Simulation summary

| crystal | space group | system | functional | remark | result |
|---|---|---|---|---|---|
| alpha-Al$_2$O$_3$ | R-3c | Hf$_{\mathrm{Al}}$-Mg$_{\mathrm{Al}}$ associate, most stable configuration of each charge state | HSE | the supercell may bias an open shell's anisotropy; not checked against measurements | lowest principal value of the elastic dipole (positive if it expands the crystal) (charge +1, Fermi level at the valence band top) 22.2 eV; middle principal value of the elastic dipole (positive if it expands the crystal) (charge +1, Fermi level at the valence band top) 24.1 eV; highest principal value of the elastic dipole (positive if it expands the crystal) (charge +1, Fermi level at the valence band top) 27.3 eV |
| ScAl7N8 | Cm | vanadium (V, which isn't a vacancy) on Al's site, an ordered alloy, on the 2a site with 4 N neighbours at a mean 1.91 Å | HSE | - | distance from the V atom to its nearest neighbour, N (charge +2) 1.78 Å; displacement of the V atom from the lattice site (charge +2) 0.01 Å; distance from the V atom to its nearest neighbour, N (charge +1) 1.85 Å; displacement of the V atom from the lattice site (charge +1) 0.06 Å; distance from the V atom to its nearest neighbour, N (charge 0) 1.93 Å; displacement of the V atom from the lattice site (charge 0) 0.10 Å |
| hydroxylated α-cristobalite SiO$_2$(101) (single silanols, 4.9 OH/nm²) | - | reaction O-SiI3* + NH3 → O-SiI2(NH2)* + HI (co-reactant's ligand exchange; following O-H* + SiI4 → O-SiI3* + HI; the grafted Si is bonded to one O of the surface), simulation cell of area 1.63 nm² | RPBE//r²SCAN+rVV10 | r2SCAN+rVV10 missed its lab check on barriers | activation barrier (from the adsorbed state) 0.58 eV; transition-state energy (relative to the separated reactants) 0.40 eV; reverse barrier (from an intermediate) 0.55 eV; overall barrier (largest rise from any state to a later one, desorption included) 0.58 eV |
| Mn/Ir(100), single adatom at a close-packed step | - | - | r²SCAN+rVV10 | - | energy at the step's foot relative to the terrace -0.322 eV |
| GaN(0001) at an Cl coverage of 3/4 relative to the outermost Ga atoms | - | one impact of a neutral 50 eV Ar atom, 0° incidence, targeted 0.1 Å from the highest atom, which is Cl, passing 0.13 Å from Cl 2.1 Å over the top and 0.40 Å from Ga level with the top, 0 K slab, z positive into the surface from the host's highest atom | r²SCAN molecular dynamics | one trajectory, not a mean | gain in potential energy (at 42.9 fs) 12.14 eV; gain in potential energy (at 62.2 fs) 20.73 eV; gain in potential energy (at 82.4 fs) 24.65 eV; gain in potential energy (at 103.3 fs) 31.45 eV; gain in potential energy (at 124.3 fs) 31.50 eV; gain in potential energy (at 165.5 fs) 29.02 eV |
| Ga-Zn-O in the amorphous phase (Ga:Zn at. ratio 1:1) | - | O atom (bonded to 2 Ga and 1 Zn; 3.74 Å from the defect) at an O vacancy holding one H (charge +1; as H on metal; the missing O was bonded to 2 Ga and 1 Zn; nearest metals Ga at 1.8 Å, Zn at 2.0 Å, Ga at 2.8 Å, Ga at 3.5 Å and Ga at 3.6 Å) | r²SCAN | such values missed their lab check; a learned potential made the glass | quadrupole coupling C_Q of ¹⁷O 5.62 MHz; field-gradient asymmetry η 0.15 |
| AlN in the wurtzite structure with 12.5% Mg and 12.5% Zr cation substitution in the form of all-dopant cation columns along the c direction | - | Al$_{36}$Mg$_6$Zr$_6$N$_{48}$ cell relaxed to zero stress, spatially uniform P reversal passing through the layered hexagonal configuration | GGA-PBEsol | not checked against measurements | switching barrier 120.0 meV per formula unit; energy of the reversed state relative to the start, with the dopants left in place 4.1 meV per formula unit; spontaneous polarization (half the charge switched along c) 113.7 μC/cm² |
| Ga-Zn-O in the amorphous phase (Ga:Zn at. ratio 5:1) | - | Ga atom (bonded to 5 O; 3.63 Å from the defect) at an O vacancy holding one H (charge -1; as H on metal; the missing O was bonded to 2 Ga and 1 Zn; nearest metals Ga at 1.4 Å, Ga at 1.8 Å, Zn at 2.8 Å, Ga at 3.2 Å and Ga at 3.3 Å) | HSE06 on r²SCAN geometries | such values missed their lab check; a learned potential made the glass; metals trap two of the electrons | quadrupole coupling C_Q of ⁷¹Ga 14.5 MHz |